Compound  Symmetry  Case  Theory  Result
Cr4Cu2CN  Pmm2  -1.5% uniaxial strain along [001]  PBEsol  longest C bond length in the first coordination shell 1.964 Å; average Poisson strain 0.316 %
rhombohedral graphite (C)  R3̄m  uniaxial strain ∥ [112̄0]: +1%  r2SCAN+rVV10  strain energy per atom 2.778 meV atom⁻¹; uniaxial stress σ (positive in tension) 10.41 GPa
NbYGe  I4/mmm  -  PBEsol  mean atomic volume 20.4 Å³/atom
Pt₃RhCa₂  R3̄m  -  PBEsol+DMFT  largest paramagnetic-state d-shell local moment at long times 0.067 μB; largest unscreened (instantaneous) d-shell local moment 1.123 μB; QP mass enhancement 1.057
GaAlCr₅Mo  Pmm2  (001) in-plane biaxial strain of +1.2%  r²SCAN  lattice parameter along the a axis 4.670 Å; lattice parameter b 4.674 Å; c 4.622 Å; crystal density 7.450 g/cc; mean nearest-neighbor separation 2.347 Å; shortest bond length from Al to its first coordination sphere 2.575 Å
SnBiPS₆  R3  -  MACE-MPA-0 (machine-learned potential)  formation energy from the elements -0.12 eV/atom
NaTiHfTe4  Cm  -  PBEsol  formation energy from the elements -0.79 eV/atom
W2IrRh3Al2  Cmcm  -  PBEsol  formation energy from the elements -0.63 eV/atom